formula; space group; case; functional; remark; result
Ni9GaAl2; P4/mmm; +2% uniaxial strain along [100]; LDA; doubtful; "density of states within about 0.4 eV of the Fermi energy 0.900 states/eV per atom; spin polarization near EF -11.91 %"
ordered Ta0.5Nb0.5C; P-6; -; r²SCAN+rVV10; -; density of states within about 0.4 eV of the Fermi energy 0.530 states/eV per atom
Hf2S2TeSe; P3m1; -; optB88-vdW; -; density of states within about 0.4 eV of the Fermi energy 0.124 states/eV per atom
Mn-Fe-Pd compound MnFe2Pd9; P4/mmm; lattice fixed to that of MnFe2Ni9; PBE; -; "density of states within about 0.4 eV of the Fermi energy 0.865 states/eV per atom; spin polarization near EF -17.45 %; highest spin magnetic moment among all atomic sites 3.313 μB"
SnGe2Sb2Se6; R3m; -; r²SCAN+rVV10; doubtful: the average over energy may be far from the value at the Fermi level itself, and can even change the other way; density of states within about 0.4 eV of the Fermi energy 0.157 states/eV per atom
scandium titanium nitride (Sc5TiN6); P-3m1; -; PBE; -; density of states within about 0.4 eV of the Fermi energy 0.148 states/eV per atom
Ti-Ir-Co compound Ti4Ir7Co; C2/m; lattice fixed to that of Sc4Ir7Co; PBEsol; -; density of states within about 0.4 eV of the Fermi energy 1.325 states/eV per atom
iridium platinum nickel silicide (IrPt3Ni4Si8); Pm; uniaxial [100] strain of -0.8%; PBE; -; density of states within about 0.4 eV of the Fermi energy 0.270 states/eV per atom
zirconium tungsten aluminum carbide (ZrWAlC); P3m1; ordering with P3m1 symmetry, 33% of pairs unlike; rSCAN; -; density of states within about 0.4 eV of the Fermi energy 0.443 states/eV per atom
hafnium niobium sulfide (HfNb3S8); P-3m1; -; rev-vdW-DF2; -; density of states within about 0.4 eV of the Fermi energy 0.463 states/eV per atom
tantalum tungsten carbide (Ta2WC3); C2/m; -; r2SCAN; -; density of states within about 0.4 eV of the Fermi energy 0.352 states/eV per atom
YScV2Si4S4; I4mm; -; r2SCAN; -; density of states within about 0.4 eV of the Fermi energy 0.412 states/eV per atom